Calculated properties

| compound | case | method | remark | result |
|---|---|---|---|---|
| vapor-phase conversion of YCl₃ and SiH(CH₃)₃ into YHCl₂ and SiCl(CH₃)₃ by exchange of ligands | - | collision-limit rate theory on CCSD(T)//ωB97X-D3(BJ) | not checked against measurements; no saddle was found, and the real rate may be far lower | upper limit to log₁₀ k at 100 °C (high-pressure limit, k in cm³ molecule⁻¹ s⁻¹) -25.9; upper limit to log₁₀ k at 200 °C (high-pressure limit, k in cm³ molecule⁻¹ s⁻¹) -22.2; upper limit to log₁₀ k at 300 °C (high-pressure limit, k in cm³ molecule⁻¹ s⁻¹) -19.7; upper limit to log₁₀ k at 400 °C (high-pressure limit, k in cm³ molecule⁻¹ s⁻¹) -18.0 |
| Au_4 cluster on a 1T-PtSe₂ monolayer | lowest form found, unreacted with the surface | HSE06+D3(BJ)//r2SCAN+rVV10 | the same calculation in r2SCAN+rVV10 missed its lab check | energy gain per atom on clustering of isolated adatoms (positive if clustering is favorable) 0.83 eV; binding energy per atom relative to free atoms (positive = bound) 2.22 eV; ΔE of fission into supported clusters of size 2 and 2 1.33 eV |
| vapor-phase conversion of SiCl(CH₃)₃ and SiCl₃ into Si(CH₃)₃ and SiCl₄ by an abstraction mechanism | - | PBE0-D3(BJ)//ωB97X-D3(BJ) | - | H(products) − H(reactants) at 298 K 37.7 kJ mol⁻¹ |
| amorphous Ga-Zn-O with Ga:Zn = 1:5 | metal with a share of the trapped electrons at interstitial H (charge -1; with two electrons trapped on metals) | LAK ΔSCF on r2SCAN geometries | not checked against measurements; a learned potential made the glass; most sites may ionize in a larger cell; most sites include a lasting rearrangement of the glass; most sites are probably less stable than at charge +1 | 1σ scatter in ΔE_B(Zn 2p) over 42 sites where the atom is Zn 0.33 eV |